First-principles data

Al(C2H5)3* + RuCl4* -> Al(C2H5)3Cl* + RuCl3* on Al-terminated RuAl (100) by harmonic transition-state theory on r²SCAN+rVV10//rev-vdW-DF2 (remark: the same calculation in rev-vdW-DF2 missed its lab check on barriers; close to its periodic image, so may depend on the cell's size; only an estimate, as no saddle converged) → log10 of the forward reaction rate per site in s⁻¹ at unit coverages and 200 °C 7.0, log10 of the forward reaction rate per site in s⁻¹ at unit coverages and 300 °C 8.1, log10 of the forward reaction rate per site in s⁻¹ at unit coverages and 400 °C 8.8
hydroxylated monoclinic ZrO2 (-111) surface with a bridging OH density of 4.5 nm⁻², reaction O-H* + HfCl4 → O-HfCl3* + HCl at a full inhibitor layer of ethanol (bound by EtOH + OH* → C2H5O* + H2O; 4.5 per nm²), less one molecule per cell,, 1.33 nm² cell, gas at 10 Pa by transition-state theory on ωB97M-V//r²SCAN+rVV10 (remark: not checked against measurements; from a constrained structure, not a true saddle; the true top may be higher; with estimated vibrations) → Arrhenius activation energy of the reaction from the adsorbed state at 250 °C 0.93 eV, common logarithm of the forward reaction rate coefficient (per second, from the adsorbed state) at 250 °C 4.2, log10 of the reaction probability per impingement at T = 250 °C 0.0
pristine TiN(100), MoCl5 adsorbed on a full inhibitor layer of CF3COOH (bound by CF3COOH → C2O2F3* + ½ H2; 5.6 per nm²), less one molecule per cell,, 1.78 nm² cell, gas at 10 Pa by transition-state theory on r²SCAN+rVV10 (remark: not checked against measurements; with estimated vibrations) → log10 θeq of the intact molecule at 400 °C, neglecting reactions -10.0
structurally rearranged amorphous SiO2 carrying free OH groups after adsorbing 5.5 HF molecules per square nanometer, 1.45 nm² cell by r²SCAN+rVV10 (remark: a rebuilt layer, which a real surface needn't reach; one patch of a glass that a learned potential made) → broken back-bond count per simulation cell 12
Cu self-adatom on Cu(100) with 25 at.% Ge in the outermost layer by transition-state theory on RPBE with r²SCAN+rVV10's prefactor (remark: not checked against measurements; the added element's arrangement is assumed) → surface-diffusion hop rate per path, lowest-barrier direction, 25 °C 6500 s⁻¹, surface-diffusion hop rate per path, lowest-barrier direction, 100 °C 380000 s⁻¹, surface-diffusion hop rate per path, lowest-barrier direction, 250 °C 4e+07 s⁻¹, surface-diffusion hop rate per path, lowest-barrier direction, 400 °C 5.2e+08 s⁻¹
Sn2Au2Ba (No. 129), r2SCAN structure by PBEsol + Boltzmann transport with a constant mean free path (remark: the same calculation in r2SCAN missed its lab check; so anisotropic that a polycrystal's value can lie far from the mean) → nH(295 K) from the magnitude of the mean Hall coefficient 2.62 ×10²² cm⁻³, Hall mobility μH at 295 K per nanometer of mean free path 1.50 cm²/Vs
YSi (No. 63), Si-site vacancy (V(Si)) by r²SCAN + defect scattering theory (remark: not checked against measurements; it's magnetic in only some functionals) → average residual resistivity per at.% over crystal directions, dilute limit 63.7 μΩ cm per at.%, Δρ0,a/c in the dilute limit 125 μΩ cm per at.%, Δρ0,b/c in the dilute limit 53.5 μΩ cm per at.%, c-axis residual resistivity per atomic percent in the dilute limit 12.9 μΩ cm per at.%
zinc-blende GaP (F-43m), vacancy of Ga next to a vacancy of P, charge -1, spin 1/2, about Cs symmetry, nucleus: Ga with 4 P at 2.36 to 2.38 Å, 3.71 Å from the atom with the most spin, mean of 2 alike by r²SCAN on HSE06 geometries (remark: this charge is never the stable one; the isotropic part lacks core polarization; in a test radical the isotropic part was over 25% off the all-electron value) → ⁶⁹Ga isotropic hyperfine coupling 28.5 MHz, b(⁶⁹Ga) (axial hf term, A∥ = a + 2b) 2.26 MHz
organosilicate glass (SiCOH) with one methyl group to three Si (modelled as Si30C10O55H30), one HF molecule, at one cell's lowest site, centred 2.65 Å from the nearest atom of the undisturbed glass, closest contact H to O 1.70 Å by r²SCAN on r²SCAN+rVV10 geometries (remark: not checked against measurements; the glass is a bond-switching model) → ΔE_sol (free gas → dissolved state, negative if exothermic) -0.45 eV
ZB AlN containing 4.17% scandium (cation basis), stress-free, one quasi-random Al46Sc2N48 cell by GGA-PBEsol (remark: not checked against measurements) → energy difference from the wurtzite phase, E − E_wurtzite 50.4 meV per formula unit
hydroxylated m-HfO2(-111) with terminal and bridging OH coverages of 2.3 and 2.3 nm⁻², surface Hf atom (bonded to 6 O, and to I of the adsorbate; 1.8 Å below the adsorbate-free surface's top heavy atom) beside the adsorbed product of the step O-H* + O-HfI3* → (O)2HfI2* + HI (earlier: HfI4 binds at O-H and loses I as HI), coverage 0.76 per nm² by PBEsol ΔSCF on r²SCAN+rVV10 geometries (remark: its lab check passed, but had no case like this; its calibration, in a metal, may not carry over; the product may have lower forms; less sure for a transition metal in a compound) → EB(Hf 4f7/2) (adsorbate-free surface E_vac = 0, calibrated to one experimental line) 21.00 eV
freestanding rutile-type SnO2 (P42/mnm) nanosheet with (100) faces and a thickness of 6 cation layers, at +2% biaxial strain, bare by r²SCAN+rVV10 (remark: not checked against measurements) → average net cation charge from Bader analysis in cation layer 1 from the surface, mean of both surfaces 2.44 e, average net cation charge from Bader analysis in cation layer 2 from the surface, mean of both surfaces 2.58 e, average net cation charge from Bader analysis in cation layer 3 from the surface, mean of both surfaces 2.59 e
β-Ga2O3 (C2/m), vacancy of O next to a vacancy of O, on the O site with 3 Ga neighbours at a mean 1.87 Å and the O site with 3 Ga neighbours at a mean 1.87 Å, net spin 1 μB at charge +1 and 0 μB at charge 0, in a metastable form at charge +1 by HISS (remark: one charge is never the lowest (negative U); the host also self-traps holes; such values missed their lab check) → emission linewidth at 0 K for hole capture by the 0 charge state 0.54 eV
MoCl5 on Si0.5Ge0.5(100)-(2×1):Cl, one Cl on every dimer atom, coverage 0.82 per nm², intact by r²SCAN+rVV10 (remark: one random arrangement of the alloy) → net QTAIM charge of the adsorbate -0.01 e, ΔE_vac on adsorption -0.31 eV, modulus of the adsorbate's Hirshfeld-projected spin magnetic moment 0.99 Bohr magnetons
a-Ta2O5 with OH coverage of 4.7 nm⁻², surface O atom (bonded to 3 Ta; 2.8 Å below the surface's top heavy atom) by r²SCAN on r²SCAN+rVV10 geometries (remark: one small patch, and a learned potential made the glass; the surface is metastable, as it has a lower form) → atoms-in-molecules (AIM) charge on O in the ground state -1.27 e, atoms-in-molecules (AIM) charge on O with the core vacancy present and its charge counted -0.78 e
InGaZnO4 in the amorphous phase, Zn atom (bonded to 4 O; 2.64 Å from the defect) at an O vacancy (charge +2; the missing O was bonded to 1 Ga and 2 Zn; nearest metals Zn at 2.6 Å, Zn at 2.8 Å, Zn at 2.9 Å, Ga at 2.9 Å and Ga at 3.5 Å) by r²SCAN (remark: not checked against measurements; a learned potential made the glass; without the cell's charged background, about 0.2 eV higher per unit of positive charge; with the core hole its sign may differ) → Zn 1s binding energy shift in the initial-state approximation, relative to the Zn mean in the pristine film 0.75 eV, initial-state chemical shift of the Zn 1s XPS binding energy from the same atom's defect-free value 0.37 eV
NiSi2 (No. 225), randomly distributed B_Si substitutional defects, 5.8 per 100 lattice sites, or 9% of the Si sites by r²SCAN on PBEsol geometries → Fermi-level DOS per atom 0.25 states/(eV atom)
β-Si3N4 (No. 176), silicon–nitrogen divacancy (V(Si)–V(N)), on the N site with 3 Si neighbours at a mean 1.73 Å, net spin 1 μB at charge 0 and 0 μB at charge -1, in a metastable form at charge -1 by r²SCAN → configuration-coordinate difference ΔQ between the q = 0 and q = -1 equilibrium geometries 1.21 amu^½ Å, maximum ionic displacement between the 0 and -1 charge states 0.15 Å
Si0.75Ge0.25(001)-(2×1), clean surface, reaction Si2H6(g) → Si2H5* + H* (dissociative adsorption) at the two atoms of one dimer (bare Si and bare Si), 2.41 nm² cell by r²SCAN+rVV10 (remark: this method missed its lab check on barriers; one random arrangement of the alloy) → energy barrier measured from the adsorbed state 0.20 eV, relative energy of the transition state (zero = separated reactants) -0.42 eV, reverse barrier 2.06 eV, overall energy barrier (largest rise from any state to a later one) 0.20 eV
gas-phase reaction Ti(OH) → Ti + OH by ωB97M-V//PBE0-D3(BJ) (remark: not checked against measurements; a ground state's spin is unsure) → bond dissociation enthalpy at 298 K 426.8 kJ/mol, G(products) − G(reactants) at 298 K and 1 bar 394 kJ/mol, G(products) − G(reactants) at 500 K and 1 bar 371 kJ/mol, G(products) − G(reactants) at 700 K and 1 bar 349 kJ/mol
single Mn atom on unsupported single-vacancy (SV) graphene, one C removed and the 3 vacancy-edge atoms exchanged for N, where it lands, in a periodic sheet of 71 atoms by r²SCAN+rVV10 → work function on the side with the atom 3.90 eV
SiC (No. 216), oxygen on a carbon site at an antiphase domain boundary lying on (110), after sliding sideways from the ideal structure, charge 0 by r²SCAN (remark: not checked against measurements) → segregation energy at the site closest to the fault plane (negative = bound) -1.844 eV
gaseous methoxo(methyl)bis(methylcyclopentadienyl)hafnium (Hf(MeCp)2Me(OMe)), C atom (bonded to 3 C and Hf; one of 2 alike), isolated molecule by r²SCAN on r²SCAN+rVV10 geometries → atoms-in-molecules (AIM) charge on C in the ground state -0.17 e, atoms-in-molecules (AIM) charge on C with the core vacancy present and its charge counted -1.25 e
La- and F-doped o-ZrO2 (Pca2₁), La on 12.5% of cation sites and F on 6.25% of anion sites, stress-free, one quasi-random Zr28La4O60F4 cell by r²SCAN+rVV10 → ECN of La 7.1, average bond length of La 2.410 Å, ECN of Zr 6.6, average bond length of Zr 2.146 Å, ECN of O 3.2, average bond length of O 2.155 Å
H/Si(001)-(2×1) (fully covered apart from the reacting sites), band of the Ge-Si stretch of SiH3 bonded to Ge (one mode per cell) at the reacting site after the step SiH3CH3(g) → SiH3* + CH3* (at the two atoms of one dimer (bare Ge and bare Ge)), 2.4 nm² cell by rev-vdW-DF2 (remark: not checked against measurements; the product may have lower forms) → IR intensity per cell with the field normal to the surface 0.0 km/mol
formation of Al(N(CH3)2)2Cl* and Ti(CH3)Cl2* from Al(N(CH3)2)2* and Ti(CH3)Cl3* on the Al termination of γ-TiAl(110) by optB88-vdW//rev-vdW-DF2 (remark: this method puts whole depositions too far uphill) → ΔE_rxn (species adsorbed separately) 0.12 eV
the gas-phase reaction GeCl2(OH)2 → GeCl(OH)2 + Cl by a collision-limit estimate on CCSD(T)//PBE0-D3(BJ) (remark: not checked against measurements) → upper-bound log10 k(p→∞) at 200 °C, with k in s⁻¹ -26.2, upper-bound log10 k(p→∞) at 300 °C, with k in s⁻¹ -18.7, upper-bound log10 k(p→∞) at 400 °C, with k in s⁻¹ -13.4
amorphous silicon oxycarbide with 9% C and no H (modelled as Si42C10O64), one He atom, at one cell's bottleneck, in a ring of 6 Si, 1 C and 5 O atoms, centred 1.78 Å from the nearest atom of the undisturbed glass, closest contact He to O 2.16 Å by transition-state theory on r²SCAN+rVV10 (remark: not checked against measurements; the glass is a bond-switching model; uncertain by an order of magnitude or more; a real film may be far more permeable) → base-10 logarithm of the gas permeability of that cell in mol/(m·s·Pa) at 25 °C in the dilute limit -25.4, base-10 logarithm of the gas permeability of that cell in mol/(m·s·Pa) at 200 °C in the dilute limit -21.0, base-10 logarithm of the gas permeability of that cell in mol/(m·s·Pa) at 400 °C in the dilute limit -18.7, base-10 logarithm of the gas permeability of that cell in mol/(m·s·Pa) at 900 °C in the dilute limit -16.4
aqueous cleavage of the P-O bond of PO(OH)2-OSi(OH)3 (a cluster model of phosphosilicate glass) by water (helped by H3PO4), 3 further explicit waters, etchant at 1 mol/L, an alternative to the lowest path found, associative path by r²SCAN-D4/SMD//B3LYP-D4 (remark: this method missed its lab check) → activation free energy at 25 °C (largest rise from the reactants or any earlier minimum) 116.1 kJ/mol
TiC (No. 225), Ru hopping between interstitial positions by HSE06 on r²SCAN geometries (remark: not checked against measurements; a hybrid on so coarse a k-mesh is unreliable in a metal) → migration barrier in all three dimensions 1.51 eV
Y,Ti-codoped polar orthorhombic (Pca2_1) ZrO2 with Y on 6.25% and Ti on 3.12% of the cation sites and compensating vacancies on 1.56% of the O sites, stress-free, one quasi-random Zr29Y2TiO63 cell, single domain, axis 1 the long one and 3 along the polarization as counted from fluorite by r²SCAN (remark: not checked against measurements; uncertain, as one strain is very soft) → 31 component of the piezoelectric strain tensor d -6.4 pm/V, 32 component of the piezoelectric strain tensor d -3.2 pm/V, 15 component of the piezoelectric strain tensor d -4.6 pm/V, 24 component of the piezoelectric strain tensor d 9.5 pm/V
In-Ga-Zn oxide (amorphous, 1:3:2 metal atomic ratio), Ga atom (bonded to 4 O at 1.82 to 1.88 Å), defect-free, quenched sample 5 by r²SCAN (remark: such values missed their lab check; a learned potential made the glass) → C_Q(⁷¹Ga) 7.6 MHz, quadrupole asymmetry parameter η 0.78